Relaxed structures from a DFT study of perovskite CaTiO3 with 1 Mg for Ti and 1 O vacancy in 8 formula units; lowest arrangement found, stress-free

They can include metastable forms, forms that only their symmetry keeps from distorting, and reference structures, such as a clean host or a free molecule. Many lattices were held, and may come from another functional. Learned potentials proposed many of the starting structures, and made any amorphous part.

A crystal, started in the perovskite structure (8 Ca, 1 Mg, 23 O and 7 Ti atoms), relaxed in PBEsol with the lattice free:
39
Lattice="7.6076 0.0049 -0.0101 0.0049 7.641 0.0756 -0.0102 0.0756 7.6354" pbc="T T T"
O 5.371 6.023 0.052
O 2.19 6.051 0.12
Ca 3.763 0.091 0.176
Ca 3.848 4.028 0.218
O 3.779 2.08 1.555
O 1.575 3.734 1.626
O 6.002 3.791 1.573
O 7.574 6.008 1.731
Ti 1.865 1.88 1.915
Ti 5.685 1.942 1.916
Ti 1.908 5.742 1.963
Ti 5.665 5.721 1.978
O 7.581 1.619 2.247
O 3.805 5.3 2.185
O 2.201 7.615 2.323
O 5.433 7.614 2.266
Ca 0.004 3.714 3.617
Ca 7.534 7.338 3.683
O 5.375 2.286 3.793
O 5.993 5.407 3.837
O 1.558 5.455 3.837
Ca 3.888 0.264 3.882
O 2.151 2.128 3.875
Ca 3.79 4.035 4.075
O 5.992 0.103 5.313
O 3.83 6.105 5.373
O 0.022 2.297 5.535
Ti 5.74 1.922 5.732
Ti 1.964 2.138 5.819
Mg 1.913 5.692 5.81
Ti 5.649 5.791 5.777
O 3.741 1.482 5.907
O 5.394 3.878 6.054
O 7.556 5.766 6.116
O 2.294 3.815 6.167
Ca 7.554 3.86 7.509
O 1.585 1.49 7.584
O 5.943 1.653 7.609
Ca 7.491 7.532 7.645
